DFT results

the 180° domain wall on (100) in polar orthorhombic (Pca21) ZrO2, with the tetragonal pattern kept and the polar layers in register, at -1% biaxial strain across the polar axis by r²SCAN+rVV10 (remark: not checked against measurements) → theoretical energy gap (of a single domain, on the supercell's k-mesh) 4.39 eV, theoretical energy gap (with the walls, on the supercell's k-mesh) 4.32 eV, VBM energy measured from the VBM of a single domain 0.03 eV, CBO relative to a single domain -0.05 eV
tetragonal (P42/nmc) Hf0.5Zr0.5O2 with Si on 6.25% of the cation sites, clamped to the polar phase's (111) plane at 0% biaxial strain, in its own lowest orientation, one quasi-random Hf15Zr15Si2O64 cell by HSE06 on r²SCAN+rVV10 geometries (remark: not checked against measurements; the tetragonal cell is distorted, and is tetragonal only on average) → theoretical energy gap (counting any defect levels) 5.73 eV
layered hexagonal phase of AlN with a lanthanum cation fraction of 16.7%, constrained to stay flat, epitaxially strained to the (0001) plane of the wurtzite phase at 0% biaxial strain, single Al40La8N48 SQS by HSE06 on r²SCAN+rVV10 geometries (remark: this method missed its lab check) → theoretical energy gap (counting any defect levels) 2.90 eV
monoclinic (P21/c) Hf0.5Zr0.5O2 with Nb on 6.25% of cation sites and N on 3.12% of anion sites, zero stress, one Hf15Zr15Nb2O62N2 special quasirandom structure (SQS) by GGA-PBEsol (remark: not checked against measurements) → theoretical energy gap (counting any defect levels) 3.09 eV
charge-compensated Ga-doped tetragonal Hf0.5Zr0.5O2 (P42/nmc) with Ga on 12.5% of cation sites and vacancies on 3.12% of O sites, zero stress, one Hf14Zr14Ga4O62 special quasirandom structure (SQS) by r²SCAN+rVV10 (remark: not checked against measurements; the tetragonal cell is distorted, and is tetragonal only on average) → theoretical energy gap (counting any defect levels) 4.24 eV
lanthanum- and cerium-doped Pca2_1 Hf0.5Zr0.5O2 with the two dopants on 12.5% and 6.25% of the cation sites respectively and 3.12% of the O sites vacant for charge compensation, zero stress, one Hf13Zr13La4Ce2O62 special quasirandom structure (SQS) by HSE06 on r²SCAN+rVV10 geometries (remark: not checked against measurements; the polar phase is strongly distorted) → theoretical energy gap (counting any defect levels) 3.42 eV
wurtzite GaN in which Mg replaces 2.08% of the cations and O replaces 2.08% of the anions, zero stress, one Ga47MgN47O special quasirandom structure (SQS) by HSE06 on r²SCAN+rVV10 geometries (remark: this method missed its lab check) → theoretical energy gap (counting any defect levels) 3.23 eV
ZrO2 (polar orthorhombic Pca2₁) doped with Ca on 3.12% of the cation sublattice and charge-balanced by vacancies on 1.56% of O sites, biaxially strained (0%) (001) film, single Zr31CaO63 SQS, coherent polarization reversal by exchange of the polar and nonpolar spacer layers by HSE06 on r²SCAN+rVV10 geometries → theoretical energy gap (at the transition state) 5.31 eV
wurtzite GaN with Zn on 18.8% of the cation sites and compensating vacancies on 6.25% of the N sites, stress-free, one quasi-random Ga39Zn9N45 cell by HSE (remark: this method missed its lab check) → theoretical energy gap (counting any defect levels) 1.72 eV
HfO2 (polar orthorhombic Pca2₁) doped with Sr on 3.12% of the cation sublattice and charge-balanced by vacancies on 1.56% of O sites, (111) layer, -2% biaxial strain, one quasi-random Hf31SrO63 structure, lowest polarization-inversion path found with no constraint on the path, 32 formula units by HSE06 on r²SCAN+rVV10 geometries → theoretical energy gap (at the transition state) 5.39 eV
zinc blende Al0.75Sc0.25N with In on 8.33% of the cation sites, stress-free, one quasi-random Al32Sc12In4N48 cell by r²SCAN (remark: the same calculation in HSE06 missed its lab check) → theoretical energy gap (counting any defect levels) 3.38 eV
Hf0.5Zr0.5O2 (polar orthorhombic Pca2₁) doped with Sc on 6.25% of the cation sublattice and charge-balanced by vacancies on 1.56% of O sites, epitaxial constraint: polar phase (001), biaxial strain +2%, orientation of lowest energy for this phase, 1 SQS, Hf15Zr15Sc2O63 by HSE06 on r²SCAN+rVV10 geometries (remark: not checked against measurements) → theoretical energy gap (counting any defect levels) 5.06 eV
wurtzite polymorph of AlN with 2.08 vacancies per 100 cation sites charge-balanced by 2.08 vacancies per 100 N sites, supercell of Al47N47, σij = 0 for all components by HSE06 on r²SCAN+rVV10 geometries (remark: this method missed its lab check) → theoretical energy gap (counting any defect levels) 2.27 eV
Sr-doped wurtzite ZnO with Sr on 25% of cation sites, unstressed, one Zn36Sr12O48 SQS, uniform polarity inversion across the flat-layer hexagonal state by HSE06 on r²SCAN+rVV10 geometries → theoretical energy gap (at the transition state) 2.96 eV
PbTiO3 perovskite, (001) layer biaxially strained by -2%, P4mm space group by r²SCAN+rVV10 (remark: not checked against measurements) → theoretical energy gap 2.05 eV
beryllium- and hafnium-codoped wurtzite AlN, with 4.17% and 4.17% of cation sites occupied, respectively, zero stress, one Al44Be2Hf2N48 special quasirandom structure (SQS) by HSE (remark: this method missed its lab check) → theoretical energy gap (counting any defect levels) 5.32 eV
HfO2 (polar orthorhombic Pca2₁) doped with Mg on 9.38% of the cation sublattice and charge-balanced by vacancies on 4.69% of O sites, zero stress, one Hf29Mg3O61 special quasirandom structure (SQS) by r²SCAN (remark: not checked against measurements) → theoretical energy gap (counting any defect levels) 4.20 eV
TiO2 (structure type: anatase), I41/amd phase under (001) epitaxial strain to match SrVO3 by r²SCAN+rVV10 (remark: not checked against measurements) → theoretical energy gap 2.43 eV
Be-doped rock-salt MgO (4 Be replacing Mg in 16 formula units), one special quasirandom structure, (111) epitaxial film, biaxial misfit strain -2%, P1 by r²SCAN+rVV10 (remark: not checked against measurements; for one orientation of the dopants) → theoretical energy gap 5.56 eV
layered perovskite Sr3Ti2O7 (Ruddlesden-Popper) with 1 K in place of Sr and 1 Ta in place of Ti for every 2 formula units, lowest arrangement found, stress-free, space group Amm2 by DD-PBE0 on r²SCAN+rVV10 geometries (remark: not checked against measurements) → theoretical energy gap 3.74 eV
yttrium- and silicon-doped Pca2_1 ZrO2 with the two dopants on 12.5% and 6.25% of the cation sites respectively and 3.12% of the O sites vacant for charge compensation, zero external stress, single Zr26Y4Si2O62 SQS cell, concerted ferroelectric switching by O migration across the cation layers via Pbcm by HSE06 on r²SCAN+rVV10 geometries → theoretical energy gap (at the transition state) 4.92 eV
anatase TiO2 with 1 Zn for Ti and 2 Ta for Ti in 8 formula units, lowest arrangement found, stress-free, space group Cm by HSE06 on r²SCAN+rVV10 geometries (remark: not checked against measurements) → theoretical energy gap 3.64 eV
manganese-doped HfO2, antipolar orthorhombic phase (Pbca), 9.38% of cation sites doped, 4.69% of oxygen sites vacant as compensation, zero stress, one Hf29Mn3O61 special quasirandom structure (SQS) by GGA-PBEsol (remark: not checked against measurements) → theoretical energy gap (counting any defect levels) 1.23 eV
CaZrO3 perovskite, (111) layer biaxially strained by +2%, P21/c space group by r²SCAN+rVV10 (remark: not checked against measurements) → theoretical energy gap 4.53 eV